Calculated properties

Calculations on NiFeTi4 (space group P4/mmm) with EAM (force field) (remark: without LO-TO splitting) yield a maximum zone-center phonon frequency (no LO-TO splitting) of 285 cm⁻¹. Calculations on InPdRhY (space group F-43m) with PBEsol (remark: without LO-TO splitting) yield a maximum zone-center phonon frequency (no LO-TO splitting) of 182 cm⁻¹. With MACE-MPA-0 (machine-learned potential), we obtain for Ba2Cu3O5 (space group Cmmm) (remark: without LO-TO splitting) a maximum zone-center phonon frequency (no LO-TO splitting) of 515 cm⁻¹. With PBEsol, we obtain for GaHf6Sb2 (space group P-62m) (remark: without LO-TO splitting) a maximum zone-center phonon frequency (no LO-TO splitting) of 274 cm⁻¹. With PBEsol, we obtain for La6NSe3S2 (space group C2/m) (remark: without LO-TO splitting) a maximum zone-center phonon frequency (no LO-TO splitting) of 287 cm⁻¹. With PET-MAD-S 1.6 (machine-learned potential), we obtain for Cu2Mg2Ca (space group I4/mmm) (remark: without LO-TO splitting) a maximum zone-center phonon frequency (no LO-TO splitting) of 294 cm⁻¹. With MACE-MPA-0 (machine-learned potential), we obtain for BiSn2Ga (space group I-42d) (remark: without LO-TO splitting) a maximum zone-center phonon frequency (no LO-TO splitting) of 179 cm⁻¹. Calculations on Cu2Co (space group P-6m2) with EAM (force field) (remark: without LO-TO splitting) yield a maximum zone-center phonon frequency (no LO-TO splitting) of 285 cm⁻¹. Calculations on AgLi2NaI4 (space group I-42m) with PBEsol (remark: without LO-TO splitting) yield a maximum zone-center phonon frequency (no LO-TO splitting) of 291 cm⁻¹. With MACE-MPA-0 (machine-learned potential), we obtain for AlCsSe2 (space group C2/c) (remark: without LO-TO splitting) a maximum zone-center phonon frequency (no LO-TO splitting) of 404 cm⁻¹. With SevenNet-l3i5 (machine-learned potential), we obtain for SnGe4 (space group I41/a) (remark: without LO-TO splitting) a maximum zone-center phonon frequency (no LO-TO splitting) of 225 cm⁻¹. With SevenNet-l3i5 (machine-learned potential), we obtain for Au2GeBi2 (space group P-1) (remark: without LO-TO splitting) a maximum zone-center phonon frequency (no LO-TO splitting) of 169 cm⁻¹.